DFT results

bare Cu(111), reaction Al(iBu)3 → C12H26Al* + H* (by C-H scission; Al(iBu)3 = triisobutylaluminium) at a full inhibitor layer of aniline (bound by aniline → C6H6N* + ½ H2; 5.4 per nm²), less one molecule per cell,, 1.48 nm² cell, gas at 10 Pa by transition-state theory on optB88-vdW//r2SCAN+rVV10 (remark: not checked against measurements; assumes that the H is carried off; with estimated vibrations) -> log10 of the net rate per site in s⁻¹, ignoring competing reactions (150 °C) -11.4, log10 of the net rate per site in s⁻¹, ignoring competing reactions (250 °C) -9.7, log10 of the net rate per site in s⁻¹, ignoring competing reactions (350 °C) -8.5
TiN(100) (clean surface), reaction Mo(MeCp)(CO)2(NO) → Mo(MeCp)(CO)2(NO)* (between the inhibitors; Mo(MeCp)(CO)2(NO) = dicarbonyl(methylcyclopentadienyl)(nitrosyl)molybdenum) at a full inhibitor layer of acetylacetone (enol) (bound by Hacac → C5H7O2* + ½ H2; 3.4 per nm²), less one molecule per cell,, 1.78 nm² surface unit cell, gas-phase pressure of 10 Pa by transition-state theory on r2SCAN+rVV10 (remark: not checked against measurements; from a constrained structure, not a true saddle; the top may be a constrained point on the way into the layer; with estimated vibrations) -> log10 of the net rate per site in s⁻¹, ignoring competing reactions (150 °C) -1.6, log10 of the net rate per site in s⁻¹, ignoring competing reactions (250 °C) -1.9